Calculated properties

crystal  space group  theory  result  experimental value
HfZrCu  Ima2  r2SCAN meta-GGA  r2SCAN logarithmically averaged phonon energy ħω_log 8.5 meV; clean-limit London penetration depth (r2SCAN) 88 nm; intrinsic coherence length ξ_0 from r²SCAN 12 nm; Fermi-surface variation of the superconducting energy gap Δ calculated with r2SCAN 31 %; electron–phonon coupling constant times mean square phonon energy in r2SCAN 190 meV²  -
KCdScTe3  Cmmm  r2SCAN meta-GGA  magnetic moment per atom 0.0 μB per atom  -
Bi2Ir2O7  Fd-3m  r2SCAN meta-GGA  formation energy per atom -1.1 eV per atom  -
YBiWO6  C2  r2SCAN meta-GGA  magnetic moment per atom 0.0 μB per atom  -
Cu2MoSe4  I-42m  HSE06 hybrid DFT  calculated band gap E_g 1.5 eV  -
K4ZnO2S  Cmmm  r2SCAN meta-GGA  magnetic moment per atom 0.0 μB per atom  -
Y4NbTe5  I4/m  r2SCAN meta-GGA  formation energy per atom -1.2 eV per atom  -
Sc2Ti2ON3  R-3m  phonons alone in PBEsol, at 300 K  electronic mean free path ℓ at T = 300 K 4.7 nm  -
CaPdBi  F-43m  DFT (PBEsol)  resistivity ρ at 300 K 29 μΩ·cm  -
Ca13Mg8Te7O42  R3  r²SCAN, of the electrons alone, at long wavelengths  refraction index 1.852; optical anisotropy Δn 0.022  -
BeRh2SiO6  P-6m2  r2SCAN meta-GGA  formation energy per atom -1.6 eV per atom  -
CsGeIBr2  P31  r²SCAN+rVV10  electron band mass 0.30 m_0  -
zinc oxide (ZnO)  -  TASK  calculated band gap E_g 2.1 eV  band gap 3.3 eV (hexagonal)
Pb4OSe3  P4/nmm  r²SCAN+rVV10  electron band mass 0.28 m_0  -
HfTiTc  I4mm  DFT (PBEsol)  ω_ln 15.4 meV; London penetration depth λ_L in the clean limit 66 nm; clean-limit coherence length 21 nm; relative spread of the superconducting gap Δ_k across the Fermi surface 69 %; twice the first moment of the Eliashberg function α²F(ω) 321 meV²; depairing current density J_d of the defect-free crystal 108 MA/cm²  -
BaSbF5  Pbcm  r²SCAN, of the electrons alone, at long wavelengths  refraction index 1.572; optical anisotropy Δn 0.047  -